r2SCAN ΔSCF on r2SCAN+rVV10 geometries gives a surface Hf atom (bonded to 6 O, and to S of the adsorbate; 2.0 Å below the adsorbate-free surface's top heavy atom; one of 2 alike) beside the adsorbed product of the step OH* + EtSH → SEt* + H2O on (-111)-oriented monoclinic HfO2 after surface hydroxylation (2.3 × 10¹⁴ terminal and 2.3 × 10¹⁴ bridging OH groups/cm²) (adsorbate coverage of 0.76 per nm²) (remark: its lab check passed, but had no case like this; its calibration, in a metal, may not carry over; the product may have lower forms; less sure for a transition metal in a compound) a Hf 4f7/2 core ionization energy (relative to the vacuum level of the surface with no adsorbate, calibrated using one experimental peak) of 21.29 eV. PBEsol ΔSCF on r2SCAN+rVV10 geometries gives a Hf atom (in C6H17HfN2O2; bonded to 2 N and 2 O, and to 2 O of the surface) of the adsorbed product of the step O-Hf(NEtMe)3* + H2O2 → O-Hf(NEtMe)2(OOH)* + HNEtMe (earlier: Hf(NEtMe)4 binds at O-H and loses NEtMe as HNEtMe) on α-cristobalite SiO2(101) with 4.9 single silanols per nm² (coverage 0.61 per nm²) (remark: its lab check passed, but had no case like this; its calibration, in a metal, may not carry over; the product may have lower forms; less sure for a transition metal in a compound) a Hf 4f7/2 core ionization energy (relative to the vacuum level of the surface with no adsorbate, calibrated using one experimental peak) of 20.87 eV.